Calculations on Ti(OMe)4 adsorbed on α-cristobalite SiO2(101) with 4.9 single silanols per nm² (molecular adsorbate, areal density 0.61 nm⁻²) with ωB97M-V//r2SCAN+rVV10 (remark: the same calculation in r2SCAN+rVV10 missed its lab check; counts from the monomer, though the vapour can be largely dimers) yield an E_ads (negative for stable adsorption) of -1.19 eV.